DFT results

Calculations on intermetallic Ni$_3$Rh$_4$ (Immm) with r2SCAN yield an interband ε$_2$ at 3 eV of 14 and an interband ε$_2$ at 5 eV of 4.8.
With r2SCAN, we obtain for Ti3Fe4Al (P4/mmm) a Re(ε) at 633 nm of 18 and an imaginary relative permittivity (2nk) at 633 nm of 30.